[PBEsol ΔSCF on r2SCAN+rVV10 geometries] amorphous SiO2 after drying, with 1.4 free OH/nm² and exposed, strained Si centers, C atom (bonded to 3 C and Ru; one of 3 alike) of intact adsorbed (2,4-dimethylpentadienyl)(ethylcyclopentadienyl)ruthenium, adsorbate coverage of 0.69 per nm² (remark: not checked against measurements; one small patch, and a learned potential made the glass; the surface is metastable, as it has a lower form): core-level C 1s binding-energy shift (relative to C bonded to 3 C and Ru in gaseous Ru(EtCp)(dmpd), a mean over 3 such atoms) = 1.68 eV